Calculated properties

At the r2SCAN with HSE06 band edges level, a Be dopant on an Al site in calcium titanate-type magnesium aluminate (remark: further charges may be stable) shows a (0/1−) defect level above the top of the valence band of 1.88 eV and a (0/1−) defect level below the bottom of the conduction band of 5.24 eV.
According to PBE0, a defect pair of a B dopant on a Si site and a N vacancy defect in β-silicon nitride has a binding energy of the complex (B_Si[1−] + Vac_N[3+] -> (B_Si–Vac_N)[2+], > 0 is attractive) of 4.06 eV and a binding energy of the complex (B_Si[1−] + Vac_N[1+] -> (B_Si–Vac_N)[0], > 0 is attractive) of 2.86 eV.